Simulation summary

With DFT (r2SCAN), we obtain for CaNi2Cu (R-3m) a unscreened plasma energy of free electrons of 3.05 eV, a least unscreened plasma energy over polarisations of 2.59 eV, a lowest plasmon of 8.78 eV, a plasmonic quality −ε1/ε2 at 633 nm of 0.37, a sunlight absorbed by an opaque piece of 39 % and a daylight through a 10 nm film of 28 %.